At the DFT-HSE06 level, Sn4AuRb3 (#59) shows a computed direct gap E_g^dir of 1.22 eV. According to DFT-r2SCAN, Zr2VH6 (I4/mmm) has an E_f of -0.5 eV/atom. At the DFT-r2SCAN level, Mn3KO6 (#40) shows a volume of 14 Å³/atom. At the DFT-r2SCAN level, RbBiCu2F8 (I422) shows a volume of 15 Å³/atom. At the DFT-r2SCAN level, Li2CuW2O8 (P-1) shows an E_f of -2.1 eV/atom. According to DFT-HSE06, LiAl2SbN4 (Pc) has a computed energy band gap of 3.6 eV. At the DFT-HSE06 level, Y3N2Br3 (#12) shows a computed energy band gap of 3.0 eV. According to DFT-r2SCAN, Mn2Sc2O7 (Fd-3m) (remark: the magnetic order is undecided) has a site magnetic moment (max.) of 2.53 Bohr magnetons and a saturation magnetic polarisation J_s of 0.64 T.